copper (space group Fm-3m), Al_Cu-N_i pair, 108-site supercell, 3.23 Å apart, sharing 3 host neighbours, N beside 6 Cu / r2SCAN / change in total relaxation volume on association of the two defects 0.1 Å3 / max. displacement of a matrix atom 0.15 Å / q_Bader(Al) 1.72 e / minimum Al-Cu distance 2.50 Å / distance of the aluminum atom from its nominal lattice position 0.08 Å / q_Bader(N) -1.21 e